{"formula": "Sn₄CSi₃", "sg": "Pmm2, orthorhombic", "xc": "r2SCAN meta-GGA", "volumetric mass density [g/cc]": 4.924, "mean NN distance [Å]": 2.422, "lattice parameter a [Å]": 3.981, "b-axis length [Å]": 4.120, "unit-cell parameter c [Å]": 11.74, "⟨d⟩ from the C site to its 4 NNs [Å]": 2.322}
{"formula": "Ru₃MoZr₂Si₃", "sg": "Amm2, orthorhombic", "case": "+2% uniaxial deformation along [100], cell otherwise fixed", "xc": "PET-OMat-S (machine-learned potential)", "E_strain [meV per atom]": 5.013, "uniaxial tensile stress (negative in compression) [GPa]": 5.107}
{"formula": "NbAsBr", "sg": "P3m1, trigonal", "xc": "DFT-LDA", "remark": "doubtful: it includes the strain energy of another functional's geometry", "enthalpy of formation [eV atom⁻¹]": -0.6}
{"formula": "Sb₂Sr₂ZnFe₂O₈", "sg": "I4/mmm, tetragonal", "xc": "r2SCAN+rVV10", "remark": "doubtful: the average over energy may be far from the value at the Fermi level itself, and can even change the other way", "D(E) averaged from about 0.4 eV below to about 0.4 eV above EF [states/eV per atom]": 0.195, "spin polarization near the Fermi level [%]": -19.94}
{"formula": "ZnPdMg₂", "sg": "P4/mmm, tetragonal", "case": "-3% uniaxial deformation along [110], cell otherwise fixed", "xc": "GGA-PBE", "remark": "without LO-TO splitting", "highest-frequency Γ mode without LO–TO splitting [cm⁻¹]": 321}
{"formula": "Ni₃PdGeSi₃", "sg": "Pm, monoclinic", "xc": "PET-OMat-S (machine-learned potential)", "enthalpy of formation [eV atom⁻¹]": -0.4}
{"formula": "ZnSiO₃", "sg": "Pnma, orthorhombic", "xc": "rigid-ion Morse (force field)", "incompressibility [GPa]": 242, "experimental value": "ZnSiO3 (high-pressure P21/c clinopyroxene): bulk modulus = 68 GPa (K0 of high-pressure phase)"}
{"formula": "Ga₂InScO₆", "sg": "R3, rhombohedral", "xc": "DFT-LDA", "calculated minimum direct band gap [eV]": 2.924}
{"formula": "Mn₄WVCr₂", "sg": "R3̄m, rhombohedral", "case": "+2.25% (0001) biaxial strain", "xc": "GGA-PBEsol", "D(E) averaged from about 0.2 eV below to about 0.2 eV above EF [states/eV per atom]": 1.385, "E_strain [meV per atom]": 14.23, "average of the two in-plane principal stresses (tension taken as positive) [GPa]": 8.806}
{"formula": "MoNbGe₂Si₂", "sg": "F222, orthorhombic", "xc": "r2SCAN meta-GGA", "average volume per atom [Å3/atom]": 15}
{"formula": "ordered SnS₀.₅Se₀.₅", "sg": "P4/mmm, tetragonal", "case": "+1.6% uniaxial deformation along [100], cell otherwise fixed", "xc": "r2SCAN meta-GGA", "remark": "without LO-TO splitting", "highest-frequency Γ mode without LO–TO splitting [cm⁻¹]": 95}
{"formula": "ordered Cd₀.₅Zn₀.₅Te", "sg": "P4̄m2, tetragonal", "case": "-1.5% uniaxial deformation along [100], cell otherwise fixed", "xc": "MACE-MPA-0 (machine-learned potential)", "remark": "without LO-TO splitting", "highest-frequency Γ mode without LO–TO splitting [cm⁻¹]": 160}
{"formula": "ordered W₀.₅Mo₀.₅N", "sg": "P3m1, trigonal", "xc": "SevenNet-0 (machine-learned potential)", "incompressibility [GPa]": 283}
{"formula": "Al₂GaSb₃", "sg": "P3m1, trigonal", "case": "+2.4% (101̄0) biaxial strain", "xc": "GGA-PBE", "average volume per atom [Å3/atom]": 31}
{"formula": "MoW₂S₆", "sg": "Cm, monoclinic", "xc": "GFN1-xTB (tight binding)", "average volume per atom [Å3/atom]": 17}
{"formula": "ordered CuInS₀.₅Se₁.₅", "sg": "C2, monoclinic", "xc": "PET-MAD-S 1.6 (machine-learned potential)", "remark": "without LO-TO splitting", "highest-frequency Γ mode without LO–TO splitting [cm⁻¹]": 290}